Simulation summary

compound  space group  case  method  remark  result
Mo(321) slab with a MoO$_3$ adsorbate layer  -  supercell area of 1.11 nm²  r2SCAN+rVV10//rev-vdW-DF2  not checked against measurements; lies above a mixture of thinner and denser layers in rev-vdW-DF2  mean adsorption energy per adsorbate (negative if bound) (4.5 per nm²) -7.39 eV
bare Rh(111)  -  band of the symmetric C-H stretch of CH3 bonded to O (one mode per cell) at the reacting site before the step OMe* → O* + CH3* (earlier: OMe is adsorbed alone), 1.0 nm² cell  rev-vdW-DF2  -  mean length of the stretching bonds 1.102 Å
α-cristobalite SiO$_2$(101) with 4.9 Q³ silanols/nm²  -  F atom (in F4W; bonded to W; accepting an H bond from O; one of 2 alike) of the adsorbed product of the step O-H* + O-WF5* → (O)2WF4* + HF (earlier: WF6 binds at O-H and loses F as HF), coverage 0.61 × 10¹⁴ cm⁻²  r2SCAN ΔSCF on r2SCAN+rVV10 geometries  not checked against measurements; the product may have lower forms  initial-state part of the F 1s shift (relative to F bonded to W in gaseous WF6) -0.55 eV
supported Mn_3 cluster on bare MgO(100)  -  most stable isomer not lying flat on the surface  r2SCAN+rVV10  -  shortest Mn-Mn distance within the cluster 2.54 Å; shortest distance to a surface O atom 1.96 Å; net Bader charge on the cluster -0.05 e; net Hirshfeld spin moment on the cluster 3.0 μB; adhesion energy against the free cluster frozen in this shape (positive if bound) 2.44 eV
bare AlN(10-10)  -  etch step COF2(g) → COF (on 1 Al and 1 N) + F (on 1 Al), with the surface's Al-N formed, and Al-N parted (COF2 breaking its C-F bond), 0.93 nm² cell  r2SCAN+rVV10  crowded by its periodic images  highest occupied level of the slab (before the step, relative to vacuum) -5.85 eV; lowest unoccupied level of the slab (before the step, relative to vacuum) -2.73 eV; change in the cell's outward dipole (with the products adsorbed, from the surface before the step) -0.41 e Å
amorphous Si$_3$N$_4$ with NH$_2$ and NH surface densities of 4.3 and 4.3 nm⁻²  -  etch step (*N)2(*NH)SiF + HF(g) → (*N)(*NH)SiF2 + *NH (HF breaking the Si-N back bond (to *N)), reacting Si: initial d(Si-F) = 1.61 Å, d(Si-N) = 1.70, 1.78, 1.82 Å, 1.78 Å bond broken, 1.16 nm² supercell  r2SCAN+rVV10  its edge-sharing tetrahedra may be unusually reactive; one patch of a glass that a learned potential made; one site of one small amorphous model; the surface is metastable, as it has a lower form  change in the cell's outward dipole (with the products adsorbed, from the surface before the step) -0.01 e Å
IGZO  #10  gallium-site gold, Ga and Zn ordered in rows, charge -1, spin 1/2, about Cs symmetry, nucleus: In with 6 O at 2.15 to 2.22 Å, 3.64 Å from the atom with the most spin, mean of 2 alike  PBEsol on HSE06 geometries  -  quadrupole coupling eQVzz/h of ¹¹⁵In 158 MHz; net spin on the atom (in its Voronoi cell) 0.001 electrons
SiCl$_3$I* on NiSi(010) (Ni/Si termination, cell with b < a < c)  -  -  rev-vdW-DF2  -  zero-point energy change on adsorption 0.01 eV; net Bader charge on the adsorbate 0.00 e; work function change on adsorption (one adsorbate per 1.16 nm²) -0.37 eV; highest harmonic wavenumber of the adsorbate 578 cm-1
HfO$_2$ in the tetragonal P42/nmc phase with Se at an anion-site fraction of 1.56%  -  fully relaxed Hf$_{32}$O$_{63}$Se supercell  r2SCAN meta-GGA  not checked against measurements; the tetragonal cell is distorted, and is tetragonal only on average; the cell is held, and may deform if free  mean optical permittivity 4.69
(0001)-oriented GaN whose top Ga sites are 75% OH-covered and otherwise H$_2$O-covered  -  etch step *Ga + *OH + HCl(g) + H2O(g) → *Ga-Cl + H2O(g) + H2O(g) (HCl turning OH into H2O, with H2O as the proton's relay), 1.05 nm² supercell  ωB97M-V//r2SCAN+rVV10  not checked against measurements; a barrierless path may exist; the polar slab has an unscreened field; the saddle may be that of another motion; the surface is metastable, as it has a lower form  activation barrier (from an intermediate) 0.54 eV; transition-state energy (relative to the separated reactants) -0.78 eV; reverse barrier (from an intermediate) 0.47 eV
Sn(NMe2)4 adsorbed on Si(100)-(2×1), with one F on each dimer atom  -  coverage 0.85 per nm², intact  r2SCAN+rVV10  at best metastable, as a reacted form is lower in r2SCAN+rVV10  net Bader charge on the adsorbate 0.14 e; vacuum level shift on adsorption -1.66 eV
zircon-type hafnium silicate  -  silicon-site phosphorus next to oxygen-site nitrogen, charge -1, spin 1/2, about C1 symmetry, nucleus: O with 1 Si at 1.61 Å and 2 Hf at 2.18 to 2.19 Å, 2.19 Å from the atom with the most spin, the higher in isotropic coupling's size of 2 such  HSE06 hybrid DFT  this charge is never the stable one  principal ¹⁷O hyperfine value (smallest in size) 4.69 MHz; principal ¹⁷O hyperfine value (middle in size) 9.25 MHz; principal ¹⁷O hyperfine value (largest in size) 9.69 MHz; core-polarization part of the isotropic ¹⁷O hyperfine coupling 0.18 MHz